According to HSE06 hybrid DFT, the oxygen interstitial paired with a substitutional nitrogen atom (O_i–N_Si) in diamond cubic Si (Fd-3m) (charge 0, spin 1/2, about C1 symmetry, nucleus: Si with 4 Si at 2.35 to 2.36 Å, 3.74 Å from the atom with the most spin) has a site spin magnetisation (Voronoi-cell integration) of 0.036 electrons, a s-projected spin magnetization within the atom's PAW sphere of 0.004 electrons, an atomic p spin population ρp (PAW sphere) of 0.011 electrons and an integrated d spin density inside the atomic PAW sphere of 0.002 electrons.
According to PBEsol on HSE06 geometries, a native oxygen interstitial paired with the hydrogen interstitial (O_i–H_i) in monoclinic HfO2 (P2_1/c) (charge 0, spin 1/2, about C1 symmetry, nucleus: Hf with 8 O at 2.04 to 2.30 Å, 2.18 Å from the atom with the most spin) (remark: this charge is never the stable one) has a site spin magnetisation (Voronoi-cell integration) of -0.004 electrons.
At the DD-PBE0 on HSE06 geometries level, P on Si's site next to interstitial H in Si2N2O (Cmc21) (charge -1, spin 1/2, about C1 symmetry, nucleus: Si with 1 O at 1.62 Å and 3 N at 1.73 to 1.74 Å, 3.11 Å from the atom with the most spin) (remark: this charge is never the stable one) shows a site spin magnetisation (Voronoi-cell integration) of 0.006 electrons.
At the HSE06 hybrid DFT level, sulfur at the nitrogen position (S_N) in beta-Si3N4 (charge -2, spin 1/2, on the N site with 3 Si at a mean 1.74 Å, about C1 symmetry, nucleus: Si with 3 N at 1.79 to 1.80 Å and 1 S at 2.21 Å, with the most spin) (remark: this charge is never the stable one) shows a site spin magnetisation (Voronoi-cell integration) of 0.347 electrons, a s-projected spin magnetization within the atom's PAW sphere of 0.048 electrons, an atomic p spin population ρp (PAW sphere) of 0.094 electrons and an integrated d spin density inside the atomic PAW sphere of 0.020 electrons.
According to DD-PBE0 on HSE06 geometries, manganese at the silicon position (Mn_Si) in 4H-SiC (P6_3mc) (4H polytype, charge 0, spin 3/2, on the hexagonal site of Si, about C3v symmetry, nucleus: Si with 4 C at 1.88 to 1.89 Å, 3.09 Å from the atom with the most spin, mean of 6 alike) (remark: may be spin-contaminated) has a site spin magnetisation (Voronoi-cell integration) of 0.010 electrons.
According to DD-PBE0 on HSE06 geometries, tin at the silicon position paired with carbon at the oxygen position (Sn_Si–C_O) in quartz (SiO2) (P3_221) (charge +1, spin 1/2, about C1 symmetry, nucleus: Si with 4 O at 1.60 to 1.68 Å, 2.87 Å from the atom with the most spin) (remark: this charge is never the stable one) has a site spin magnetisation (Voronoi-cell integration) of 0.009 electrons.
According to PBEsol on HSE06 geometries, oxygen at the phosphorus position (O_P) in zinc-blende GaP (F-43m) (charge 0, spin 1/2, about C3v symmetry, nucleus: Ga with 1 O at 2.00 Å and 3 P at 2.36 to 2.40 Å, 3.74 Å from the atom with the most spin, mean of 3 alike) has a site spin magnetisation (Voronoi-cell integration) of 0.037 electrons.
According to DD-PBE0 on HSE06 geometries, Fe on Ga's site next to a vacancy of N in wurtzite GaN (P63mc) (charge +3, spin 5/2, about C3v symmetry, nucleus: Fe with 4 N at 1.90 to 2.33 Å and 3 Ga at 2.71 Å, part of the defect and with the most spin) has a site spin magnetisation (Voronoi-cell integration) of 4.003 electrons.